Computed values

AlN, S_N-Li_Al, charge 0, spin 1/2, about Cs symmetry, nucleus: S with 1 Li at 2.17 Å and 3 Al at 2.19 to 2.26 Å, part of the defect, 3.12 Å from the atom with the most spin | HSE06 (remark: the isotropic part lacks core polarization) | isotropic ³³S hyperfine constant: 11.9 MHz | ³³S anisotropic hf interaction constant b (A_parallel = a_iso + 2b): 4.64 MHz
4H-SiC, Va_C-S_C, 4H polytype, charge +1, spin 1/2, on the hexagonal site of C and the quasi-cubic site of C, about Cs symmetry, nucleus: S with 4 Si at 2.15 to 2.44 Å, part of the defect, 3.48 Å from the atom with the most spin | HSE06 (remark: the isotropic part lacks core polarization) | isotropic ³³S hyperfine constant: -7.70 MHz | ³³S anisotropic hf interaction constant b (A_parallel = a_iso + 2b): -0.35 MHz
α-quartz SiO₂ [No. 154], Va_O-S_O, charge -1, spin 1/2, about C1 symmetry, nucleus: S with 2 Si at 2.07 to 2.15 Å, part of the defect, 2.15 Å from the atom with the most spin | PBEsol on HSE06 geometries (remark: a lower, rearranged state exists; the isotropic part lacks core polarization) | isotropic ³³S hyperfine constant: -3.00 MHz | ³³S anisotropic hf interaction constant b (A_parallel = a_iso + 2b): 1.10 MHz
monoclinic HfO₂, S_O-Mg_Hf, charge +1, spin 1/2, on the O site with 3 Hf at a mean 2.08 Å, about C1 symmetry, nucleus: S with 1 O at 1.61 Å, 1 Mg at 2.43 Å and 2 Hf at 2.70 to 2.95 Å, part of the defect and with the most spin | PBEsol on HSE06 geometries (remark: this charge is never the stable one; the isotropic part lacks core polarization) | isotropic ³³S hyperfine constant: 89.4 MHz | ³³S anisotropic hf interaction constant b (A_parallel = a_iso + 2b): 57.6 MHz